Computed values

## Si0.5Ge0.5(100)-(2×1) with the dangling bond of every dimer atom saturated by one H, surface Ge atom (bonded to H and 2 Ge, and to Zn of the adsorbate; 0.2 Å above the adsorbate-free surface's top heavy atom) beside reacted ZnEt2 (split into C2H5Zn (on Ge) and C2H5 (on Si)), coverage 0.82 per nm²
r2SCAN on r2SCAN+rVV10 geometries results
remark: one random arrangement of the alloy; other products may be lower
initial-state Bader charge of Ge (no core hole): 0.16 e
atoms-in-molecules (AIM) charge on Ge with the core vacancy present and its charge counted: -0.08 e

## reaction Ta(CH3NCH2)(N(CH3)2)* → Ta(N(CH3)2)* + CH3NCH2* on Si-terminated TaSi2(10-12)
RPBE//rev-vdW-DF2 results
remark: this method puts whole depositions too far uphill
ΔEr (each adsorbed species calculated separately): -0.12 eV

## Si36O75H6 model of amorphous SiO2 with a 1:6 OH-to-Si ratio, reaction Si-O + HCl → Si-Cl + H-O of one molecule with one Si-O bond, at one 1.61 Å bond picked for a low product, with the attacked Si bonded to 4 O, and the leaving O to 2 Si at an angle of 141° to the bond, at the transition state
r2SCAN+rVV10 results
remark: the glass is a bond-switching model
imaginary frequency ωi of the unstable mode in an otherwise rigid glass: 57 cm-1
r(Si_attacked–O_leaving): 1.80 Å
distance of the molecule's chlorine atom from the attacked silicon atom: 2.52 Å
Cl(molecule)–H(transferred) distance: 1.79 Å
interatomic distance between the departing O and the migrating H: 1.06 Å

## amorphous SiBCN with 8% H (modelled as Si28B24N54C8H10), one CO2 molecule, at one cell's bottleneck, in a ring of 5 Si, 4 B, 1 C and 8 N atoms, centred 1.32 Å from the nearest atom of the undisturbed glass, closest contact O to H 2.04 Å, at the transition state
r2SCAN+rVV10 results
remark: the glass is a bond-switching model; for the intact gas, which may also react with the glass
highest harmonic frequency of the guest (host atoms fixed): 2390 cm-1
2nd highest harmonic eigenfrequency of the guest with the glass immobilised: 1340 cm-1
harmonic vibrational frequency of the guest's 3rd highest mode with the glass atoms frozen: 610 cm-1
harmonic wavenumber ν̃ of the 4th highest guest mode in a rigid glass matrix: 550 cm-1
harmonic wavenumber ν̃ of the 5th highest guest mode in a rigid glass matrix: 250 cm-1
harmonic wavenumber ν̃ of the 6th highest guest mode in a rigid glass matrix: 230 cm-1

## As-substituted Ru(10-10) (one host atom replaced in the top layer)
BEEF-vdW on rescaled rev-vdW-DF2 geometries results
remark: the same calculation in rev-vdW-DF2 missed its lab check on pure metals
As-on-Ru defect formation energy E_f (chemical potentials: gas-phase AsH3 − 3/2 H2 for As, elemental solid for Ru): -2.44 eV
solute segregation energy (zero at the corresponding site 4.6 Å deep, negative where this site is more stable): -2.55 eV

## (2×1)-reconstructed Si(100) surface with each dimer atom capped by one H, N atom (in C6H18N3Sn; bonded to 2 C and Sn; one of 3 alike) of the adsorbed product of the step Si-H* + Sn(NMe2)4 → Si-Sn(NMe2)3* + HNMe2, coverage 0.85 per nm²
r2SCAN+rVV10 results
remark: the product may have lower forms
shortest N–C bond length: 1.44 Å
longest N–C bond length: 1.45 Å
d(N–Sn): 2.05 Å
height along the surface normal, measured from the adsorbate-free slab's topmost heavy atom: 3.1 Å

## formation of the CF3OCCF2⁺ fragment ion via e⁻ + CF3OCF=CF2 → CF3OCCF2⁺ + F + 2e⁻ in the gas phase, parent molecule: perfluoro(methyl vinyl ether)
CCSD(T)//ωB97X-D3(BJ) results
thermodynamic threshold energy at 0 K: 14.21 eV

## amorphous SiO2 with a methylated surface, used as a model of SiOCH, having 2.8 Si-CH3 and 1.4 OH per square nanometer, full inhibitor layer of 1,2,4-triazole (bound by triazole + OH* → C2H2N3* + H2O), 1.45 nm² cell, 0.7 molecules per nm²
r2SCAN+rVV10 results
remark: another form might fill its gaps; one patch of a glass that a learned potential made; the slab may have a lower form; this layer may not form
mean N-Si bond length to the surface: 1.75 Å
mean Bader charge of the largest adsorbed fragment of a molecule: -0.82 e
change in surface dipole moment per simulation cell from the uninhibited surface (positive when its positive end faces outward): -0.19 e Å

## hexagonal gallium nitride, Cl substitutional on N (Cl_N), charge +2, atom: N with 4 Ga at 1.89 to 1.97 Å, 3.3 Å from the defect
r2SCAN ΔSCF results
remark: such values missed their lab check
N 1s core-level shift relative to the perfect crystal: 0.93 eV
initial-state N 1s binding-energy shift with respect to the pristine crystal: 0.94 eV
ΔEB(N 1s) due to final-state effects (vs. the pristine host): -0.01 eV

## gas-phase reaction Ga(OMe)3 + H2S → Ga(OMe)2(SH) + MeOH
ωB97M-V//PBE0-D3(BJ) results
remark: not checked against measurements; the reactants first form a complex; the barrier from the reactants' complex may be much higher
ΔH‡ (298 K), one step, relative to separated reactants: -19.3 kJ mol⁻¹
ΔG‡ (298 K, 1 bar), one step, relative to separated reactants: 28 kJ mol⁻¹
ΔG‡ (500 K, 1 bar), one step, relative to separated reactants: 60 kJ mol⁻¹
ΔG‡ (700 K, 1 bar), one step, relative to separated reactants: 91 kJ mol⁻¹

## Si (Fd-3m) with B on 1.85% of the Si sites (9.2×10²⁰ cm⁻³), periodic array of neutral dopants, at the undoped r2SCAN lattice, no spin-orbit coupling
r2SCAN results
remark: the same calculation in HSE06 missed its lab check
computed Δ(EC − EV) on doping for the host-like band edges: -0.016 eV

## amorphous form of InGaZnO4, O atom (of a hydroxyl; neighbours Zn at 1.93 Å (which has 4 O), In at 2.08 Å (6 O); H at 0.986 Å; 0.99 Å from the defect) at interstitial H (charge +1; as a hydroxyl; nearest metals Zn at 2.5 Å, In at 2.6 Å, Ga at 3.0 Å, In at 3.0 Å and In at 3.2 Å)
r2SCAN with half a core hole results
remark: such values missed their lab check; a learned potential made the glass; includes a lasting rearrangement of the glass
change in oxygen K-edge X-ray absorption onset energy from that of the same atom without the defect: 1.61 eV
O K-edge XANES centroid shift (same atom, with defect minus without): 1.51 eV

## amorphous Si3N4 surface with 4.3 NH2 nm⁻² and 4.3 NH nm⁻², reaction RuO4 → RuO4* (in which the surface's Si-N bond parts) at a full inhibitor layer of acetylacetone (enol) (bound by Hacac + NH2* → C5H7O2* + NH3; 3.4 per nm²), 1.16 nm² cell
r2SCAN+rVV10 results
remark: not checked against measurements; from a constrained structure, not a true saddle; its edge-sharing tetrahedra may be unusually reactive; one patch of a glass that a learned potential made; the slab has a lower form
transition-state energy referenced to the reactants at infinite separation: 2.25 eV
ETS − EIS, with the adsorbed state as initial state (IS): 2.74 eV
increase in TS energy caused by the inhibitor, relative to the uninhibited surface, each at its best site: 1.85 eV

## clean AlN(10-10), Cl atom (bonded to Al, and to Al of the surface) of intact adsorbed AlMe2Cl, coverage 1.08 per nm²
r2SCAN ΔSCF on r2SCAN+rVV10 geometries results
remark: its lab check passed, but had no case like this; at best metastable, as a reacted form is lower
Cl 2p3/2 binding energy (referenced to the vacuum level of the adsorbate-free surface, calibrated to one measured line): 204.83 eV

## cubic aluminum antimonide (F-43m, cubic), Sn substitutional on Sb (Sn_Sb), with the pure elements as reservoirs
HSE06 results
remark: a lower state may be missing; not checked against measurements
midgap formation energy: 0.98 eV
preferred defect charge q with the electron chemical potential at mid-gap: -1 e
formation energy at the VBM for charge state 0: 1.64 eV
formation energy at the VBM for charge state -1: 1.86 eV

## reaction RhCp(CO)* → Rh(CO)* + (Cp)* on Si-terminated MnP-type RhSi(011) (axes b < a < c)
optB88-vdW//rev-vdW-DF2 results
remark: the same calculation in rev-vdW-DF2 missed its lab check; a much lower path may exist; DFT didn't follow the whole path
activation energy from the adsorbed reactant: 1.23 eV